DFT results

Compound, Symmetry, Method, Result
RbMg3CdP3, "Pmm2, #25", PET-OMat-S (machine-learned potential), V/N 25 A^3/atom
CsHgScF6, P312, OFR2, electron effective mass m* 0.88 mₑ